Calculated properties

[HSE06 ΔSCF on r2SCAN+rVV10 geometries] bare Si(100) slab with p(2×2) dimer buckling, Mo atom (in ClMoO2; bonded to 2 O and Cl, and to Si of the surface) of the adsorbed product of the step MoO2Cl2 → MoO2Cl* + Cl*, coverage 0.85 per nm² (remark: its lab check passed, but had no case like this; its calibration, in a metal, may not carry over; the product may have lower forms; less sure, as electrons probably drifted into a level that the hole pulls down; about the mean of a spin-split line; less sure for a transition metal in a compound): Mo 3d5/2 XPS peak position on a binding-energy scale zeroed at the adsorbate-free surface's vacuum level and calibrated with one measured line = 235.07 eV
[RPBE on rescaled r2SCAN geometries] CoSi2 (Fm-3m), free-standing 3.1 nm thick (100) film, 23 atomic layers, both faces Si-terminated, 300 K, current along [001] (remark: not checked against measurements): ballistic conductance per unit width G/W = 31.0 G₀/nm, area-specific ballistic conductance G_bal/A = 0.766 ×10¹⁵ S/m², ballistic conductance per unit area relative to bulk = 0.973, conductivity relative to bulk at the same constant relaxation time = 0.851
[PBEsol ΔSCF on r2SCAN+rVV10 geometries] bare a-InGaZnO4 surface, surface In atom (bonded to 4 O, and to F of the adsorbate; 1.2 Å below the adsorbate-free surface's top heavy atom) beside intact adsorbed SiF4, coverage 0.86 per nm² (remark: its lab check passed, but had no case like this; one small patch, and a learned potential made the glass; its calibration, in a metal, may not carry over): In 3d5/2 XPS peak position on a binding-energy scale zeroed at the adsorbate-free surface's vacuum level and calibrated with one measured line = 450.71 eV
[RPBE//rev-vdW-DF2] dissociation step *CF2CO → *CF2 + *CO on the (211) facet of Ir (remark: the top lies below the separated reactants or products): forward barrier Ea,fwd, referenced to the adsorbed reactant = -0.42 eV, transition-state energy referenced to the vapour-phase reactant = -2.54 eV
[HSE06 ΔSCF on r2SCAN+rVV10 geometries] clean monoclinic HfO2(-111) surface, C atom (bonded to 3 H and C; one of 2 alike) of intact adsorbed ZnEt2, coverage 0.76 per nm² (remark: not checked against measurements): core-level C 1s binding-energy shift (relative to C bonded to 3 H and C in gaseous ZnEt2) = -0.56 eV
[RPBE on r2SCAN geometries] ZrN (Fm-3m), vacancy-assisted Si migration, on N's site, paired with a vacancy of N (remark: not checked against measurements): solute–vacancy binding energy (positive = attractive) = 0.16 eV
[DFT-r2SCAN] alpha-quartz SiO2 (P3221), complex formed by C on the Si site and H at an interstitial site (C_Si–H_i), in its lowest form at each charge (remark: not checked against measurements): (+/-) defect level above the top of the valence band = 4.06 eV, pressure derivative of the (+1/-1) level position above the valence-band maximum = 40 meV/GPa, pressure coefficient of the energy separation from the (+1/-1) level up to the CBM = 54 meV/GPa
[DFT-r2SCAN] amorphous indium gallium zinc oxide with an atomic ratio of In:Ga:Zn = 10:1:1, Zn atom (bonded to 4 O; 3.38 Å from the defect) at interstitial H (charge -1; as H on metal; nearest metals In at 1.7 Å, In at 2.2 Å, Zn at 2.3 Å, Zn at 3.4 Å and In at 3.5 Å) (remark: such values missed their lab check; a learned potential made the glass; usually not the lowest form at this charge; includes a lasting rearrangement of the glass; the sign means little, as η is near 1): QCC C_Q for Zn-67 = 20.7 MHz, EFG tensor asymmetry = 0.91